Computed values

monoclinic Ag₄Au₅Zn (P2/m, monoclinic) by r²SCAN -> d_min(Ag–first shell) 2.849 Å, maximum first-shell bond length around silver 3.108 Å
monoclinic Y₈CoAg₂ (C2/m, monoclinic) by r²SCAN -> d_min(Ag–first shell) 2.871 Å, maximum first-shell bond length around silver 3.395 Å
monoclinic Ag₄Sn (C2/m, monoclinic) by r²SCAN -> d_min(Ag–first shell) 2.905 Å, maximum first-shell bond length around silver 3.014 Å
Ba2MgAgAl4 (C2/m), -1.6% uniaxial strain along [010] by r²SCAN (remark: doubtful: the k-mesh, or the interpolation on it, may be too coarse) -> d_min(Ag–first shell) 2.646 Å, maximum first-shell bond length around silver 2.649 Å
Ag3P11 (Cm) by r²SCAN -> d_min(Ag–first shell) 2.480 Å, maximum first-shell bond length around silver 2.612 Å
Ba2AgAuIn (Imm2) by r²SCAN (remark: doubtful) -> d_min(Ag–first shell) 2.931 Å